{"formula": "Sr2AgAu6Al", "sg": "C2/m, monoclinic", "xc": "DFT-r2SCAN", "perceptual lightness L*": 83, "CIELAB a*": -1, "colour coordinate b*": 2, "CIELAB chroma C*": 3}